- Cu (Fm-3m), in shear on (110) along [1-10], other stresses relaxed: r2SCAN true shear stress at a shear strain of 1.4% 0.40 GPa, true shear stress at a shear strain of 3.5% 0.98 GPa, true shear stress at a shear strain of 7% 1.79 GPa, true shear stress at a shear strain of 10.5% 2.31 GPa, true shear stress at a shear strain of 12.2% 2.45 GPa, true shear stress at a shear strain of 14% 2.49 GPa
- Ge (Fd-3m), under a constant hydrostatic pressure of 8 GPa, in shear on (111) along [11-2], other stresses relaxed, stress and strain counted from the hydrostatic state: r2SCAN true shear stress at a shear strain of 1.4% 0.69 GPa, true shear stress at a shear strain of 3.5% 1.66 GPa, true shear stress at a shear strain of 7% 3.10 GPa, true shear stress at a shear strain of 10.5% 4.20 GPa, true shear stress at a shear strain of 14% 4.94 GPa, true shear stress at a shear strain of 17.5% 5.37 GPa
- AsGa (F-43m), ordered alloy with Be substituting for 1 of 8 Ga atoms, neutral Ga7BeAs8 cell of symmetry F-43m, in shear on (111) along [11-2], other stresses relaxed: r2SCAN true shear stress at a shear strain of 42% 6.70 GPa, true shear stress at a shear strain of 45.5% 6.61 GPa
- Si (Fd-3m), ordered alloy with Sb substituting for 1 of 16 Si atoms, neutral Si15Sb cell of symmetry F-43m, in shear on (111) along [11-2], other stresses relaxed: r2SCAN true shear stress at a shear strain of 1.4% 0.51 GPa, true shear stress at a shear strain of 3.5% 1.21 GPa, true shear stress at a shear strain of 7% 2.08 GPa, true shear stress at a shear strain of 10.5% 2.97 GPa, true shear stress at a shear strain of 14% 4.09 GPa, true shear stress at a shear strain of 17.5% 5.23 GPa
- AuAl2 (Fm-3m), fluorite-type structure, in shear on (001) along [100], other stresses relaxed: RPBE (remark: the structure may change to another form before the highest stress) true shear stress at a shear strain of 14.9% 3.84 GPa, true shear stress at a shear strain of 15.8% 3.89 GPa, true shear stress at a shear strain of 17.5% 4.09 GPa, true shear stress at a shear strain of 18.4% 4.08 GPa, true shear stress at a shear strain of 19.2% 3.94 GPa, true shear stress at a shear strain of 21% 3.62 GPa
- La2O3 (P-3m1), A-type structure, in shear on (10-11) along [-12-10], other stresses relaxed: RPBE (remark: the indices depend on the axes' setting, which may be turned 180° about c from the usual one) true shear stress at a shear strain of 38.5% 3.86 GPa, true shear stress at a shear strain of 40.2% 3.79 GPa, true shear stress at a shear strain of 42% 3.66 GPa
- AlN (P63mc), ordered alloy with Fe substituting for 1 of 8 Al atoms, wurtzite structure, neutral Al7FeN8 cell of symmetry P3m1, in shear on (10-10) along [-12-10], other stresses relaxed: RPBE true shear stress at a shear strain of 1.4% 1.53 GPa, true shear stress at a shear strain of 3.5% 3.79 GPa, true shear stress at a shear strain of 7% 7.38 GPa, true shear stress at a shear strain of 10.5% 10.6 GPa, true shear stress at a shear strain of 14% 13.2 GPa, true shear stress at a shear strain of 17.5% 15.2 GPa
- Ta (Im-3m), in shear on (110) along [1-11], other stresses relaxed: RPBE true shear stress at a shear strain of 17.5% 6.26 GPa, true shear stress at a shear strain of 21% 7.02 GPa, true shear stress at a shear strain of 22% 7.06 GPa, true shear stress at a shear strain of 22.8% 7.04 GPa, true shear stress at a shear strain of 23.6% 6.93 GPa, true shear stress at a shear strain of 24.5% 6.68 GPa
- O2Si (P3121), α-quartz structure, in shear on (11-20) along [0001], other stresses relaxed: PBEsol (remark: the indices depend on the axes' setting, which may be turned 180° about c from the usual one; past the peak, where the crystal may have given way) true shear stress at a shear strain of 10.1% 3.17 GPa
- InP (F-43m), ordered alloy with Ga on 1 of 8 In sites, neutral In7GaP8 cell of symmetry F-43m, in shear on (111) along [11-2], other stresses relaxed: PBEsol true shear stress at a shear strain of 1.4% 0.37 GPa, true shear stress at a shear strain of 3.5% 0.88 GPa, true shear stress at a shear strain of 7% 1.65 GPa, true shear stress at a shear strain of 10.5% 2.32 GPa, true shear stress at a shear strain of 14% 2.86 GPa, true shear stress at a shear strain of 17.5% 3.31 GPa
- C (Fd-3m), under a constant hydrostatic pressure of 8 GPa, in shear on (111) along [11-2], other stresses relaxed, stress and strain counted from the hydrostatic state: r2SCAN true shear stress at a shear strain of 1.4% 7.44 GPa, true shear stress at a shear strain of 3.5% 18.3 GPa, true shear stress at a shear strain of 7% 35.2 GPa, true shear stress at a shear strain of 10.5% 50.5 GPa, true shear stress at a shear strain of 14% 64.2 GPa, true shear stress at a shear strain of 17.5% 76.1 GPa
- NTa (P-6m2), WC-type structure, in shear on (10-11) along [-12-10], other stresses relaxed: r2SCAN true shear stress at a shear strain of 1.4% 3.33 GPa, true shear stress at a shear strain of 3.5% 8.40 GPa, true shear stress at a shear strain of 7% 16.7 GPa, true shear stress at a shear strain of 10.5% 23.8 GPa, true shear stress at a shear strain of 14% 29.1 GPa, true shear stress at a shear strain of 17.5% 31.6 GPa
- WSi2 (I4/mmm), C11b structure, in shear on (013) along [100], other stresses relaxed: PBEsol true shear stress at a shear strain of 19.6% 29.0 GPa, true shear stress at a shear strain of 21% 28.7 GPa, true shear stress at a shear strain of 21.9% 28.3 GPa, true shear stress at a shear strain of 22.8% 27.5 GPa, true shear stress at a shear strain of 24.5% 24.9 GPa
- AsB (F-43m), in shear on (111) along [11-2], other stresses relaxed: PBEsol true shear stress at a shear strain of 21% 15.4 GPa, true shear stress at a shear strain of 24.5% 16.4 GPa, true shear stress at a shear strain of 28% 17.1 GPa, true shear stress at a shear strain of 31.5% 17.6 GPa, true shear stress at a shear strain of 35% 18.0 GPa, true shear stress at a shear strain of 38.5% 18.3 GPa
- Al (Fm-3m), in shear on (001) along [100], other stresses relaxed: r2SCAN (remark: past the first instability in r2SCAN) true shear stress at a shear strain of 17.5% 5.92 GPa, true shear stress at a shear strain of 19.2% 5.78 GPa, true shear stress at a shear strain of 21% 5.57 GPa
- Ti (P63/mmc), in shear on (0001) along [1-100], other stresses relaxed: r2SCAN (remark: in r2SCAN the structure is unstable, or nearly so, even before it's strained; sensitive to the electronic smearing) true shear stress at a shear strain of 19.2% 6.43 GPa, true shear stress at a shear strain of 20.1% 6.34 GPa, true shear stress at a shear strain of 21% -0.60 GPa
- MgO (Fm-3m), in shear on (110) along [001], other stresses relaxed: PBEsol true shear stress at a shear strain of 1.4% 2.04 GPa, true shear stress at a shear strain of 3.5% 5.11 GPa, true shear stress at a shear strain of 7% 10.2 GPa, true shear stress at a shear strain of 10.5% 15.2 GPa, true shear stress at a shear strain of 14% 20.2 GPa, true shear stress at a shear strain of 17.5% 25.1 GPa
- Mo (Im-3m), under a constant hydrostatic tension of 2 GPa, in shear on (112) along [-1-11], other stresses relaxed, stress and strain counted from the hydrostatic state: PBEsol true shear stress at a shear strain of 1.4% 1.93 GPa, true shear stress at a shear strain of 3.5% 4.75 GPa, true shear stress at a shear strain of 7% 9.00 GPa, true shear stress at a shear strain of 10.5% 12.7 GPa, true shear stress at a shear strain of 14% 15.1 GPa, true shear stress at a shear strain of 17.5% 16.0 GPa
- ZnO (P63mc), wurtzite structure, in shear on (0001) along [2-1-10], other stresses relaxed: PBEsol true shear stress at a shear strain of 1.4% 0.51 GPa, true shear stress at a shear strain of 3.5% 1.26 GPa, true shear stress at a shear strain of 7% 2.49 GPa, true shear stress at a shear strain of 10.5% 3.65 GPa, true shear stress at a shear strain of 14% 4.70 GPa, true shear stress at a shear strain of 17.5% 5.60 GPa
- B2Zr (P6/mmm), AlB2-type structure, in shear on (0001) along [2-1-10], other stresses relaxed: RPBE true shear stress at a shear strain of 1.4% 3.38 GPa, true shear stress at a shear strain of 3.5% 8.38 GPa, true shear stress at a shear strain of 7% 16.3 GPa, true shear stress at a shear strain of 10.5% 23.5 GPa, true shear stress at a shear strain of 14% 29.4 GPa, true shear stress at a shear strain of 17.5% 34.2 GPa
- GaN (P63mc), ordered alloy with Sc on 1 of 2 Ga sites, wurtzite structure, neutral GaScN2 cell of symmetry P3m1, Sc fills whole (0001) planes, in shear on (10-10) along [-12-10], other stresses relaxed: PBEsol true shear stress at a shear strain of 19.2% 7.54 GPa, true shear stress at a shear strain of 21% 7.26 GPa
- LiNbO3 (R3c), LiNbO3-type structure, in shear on (0001) along [2-1-10], other stresses relaxed: RPBE true shear stress at a shear strain of 12.2% 2.51 GPa, true shear stress at a shear strain of 14% 2.27 GPa
- AlRu (Pm-3m), under a constant hydrostatic tension of 2 GPa, in shear on (110) along [001], other stresses relaxed, stress and strain counted from the hydrostatic state: PBEsol true shear stress at a shear strain of 1.4% 1.83 GPa, true shear stress at a shear strain of 3.5% 4.53 GPa, true shear stress at a shear strain of 7% 8.74 GPa, true shear stress at a shear strain of 10.5% 12.4 GPa, true shear stress at a shear strain of 14% 15.1 GPa, true shear stress at a shear strain of 17.5% 17.0 GPa
- W (Im-3m), in shear on (112) along [-1-11], other stresses relaxed: r2SCAN true shear stress at a shear strain of 1.4% 2.41 GPa, true shear stress at a shear strain of 3.5% 5.83 GPa, true shear stress at a shear strain of 7% 11.0 GPa, true shear stress at a shear strain of 10.5% 15.1 GPa, true shear stress at a shear strain of 14% 18.0 GPa, true shear stress at a shear strain of 17.5% 19.0 GPa
- CSi (P63mc), 4H polytype, in shear on (11-22) along [11-2-3], other stresses relaxed: r2SCAN true shear stress at a shear strain of 35% 11.2 GPa
- AlAs (F-43m), in shear on (111) along [11-2], other stresses relaxed: PBEsol true shear stress at a shear strain of 21% 4.23 GPa, true shear stress at a shear strain of 24.5% 4.53 GPa, true shear stress at a shear strain of 28% 4.71 GPa, true shear stress at a shear strain of 31.5% 4.74 GPa, true shear stress at a shear strain of 35% 4.72 GPa, true shear stress at a shear strain of 38.5% 4.57 GPa
- CaF2 (Fm-3m), fluorite-type structure, in shear on (001) along [110], other stresses relaxed: PBEsol (remark: past the first instability in r2SCAN) true shear stress at a shear strain of 21% 5.36 GPa, true shear stress at a shear strain of 24.5% 5.54 GPa, true shear stress at a shear strain of 28% 5.39 GPa
- ZrN (Fm-3m), in shear on (001) along [110], other stresses relaxed: r2SCAN true shear stress at a shear strain of 1.4% 1.77 GPa, true shear stress at a shear strain of 3.5% 4.44 GPa, true shear stress at a shear strain of 7% 9.02 GPa, true shear stress at a shear strain of 10.5% 13.8 GPa, true shear stress at a shear strain of 14% 18.4 GPa, true shear stress at a shear strain of 17.5% 22.5 GPa
- NiSi (Pnma), MnP-type structure, axes b < a < c, in shear on (100) along [010], other stresses relaxed: PBEsol (remark: not well converged with the k-mesh, so an early peak may not be real) true shear stress at a shear strain of 1.4% 1.95 GPa, true shear stress at a shear strain of 3.5% 4.82 GPa, true shear stress at a shear strain of 7% 9.36 GPa, true shear stress at a shear strain of 8.8% 11.4 GPa, true shear stress at a shear strain of 10.5% 13.2 GPa, true shear stress at a shear strain of 11.1% 12.8 GPa
- CoSi2 (Fm-3m), fluorite-type structure, in shear on (111) along [-1-12], other stresses relaxed: RPBE (remark: past the first instability in r2SCAN) true shear stress at a shear strain of 35% 15.9 GPa, true shear stress at a shear strain of 38.5% 16.5 GPa, true shear stress at a shear strain of 40.2% 16.5 GPa, true shear stress at a shear strain of 42% 11.5 GPa
- Fe (Im-3m), in shear on (110) along [1-10], other stresses relaxed: RPBE (remark: functionals differ widely for this metal) true shear stress at a shear strain of 17.5% 6.72 GPa, true shear stress at a shear strain of 21% 6.71 GPa, true shear stress at a shear strain of 24.5% 6.77 GPa, true shear stress at a shear strain of 26.2% 6.66 GPa, true shear stress at a shear strain of 28% 6.38 GPa
- O3SrTi (Pm-3m), cubic perovskite structure, in shear on (001) along [100], other stresses relaxed: r2SCAN (remark: in r2SCAN the structure is unstable, or nearly so, even before it's strained) true shear stress at a shear strain of 21% 25.9 GPa, true shear stress at a shear strain of 24.5% 29.3 GPa, true shear stress at a shear strain of 28% 31.5 GPa, true shear stress at a shear strain of 31.5% 32.1 GPa, true shear stress at a shear strain of 35% 31.2 GPa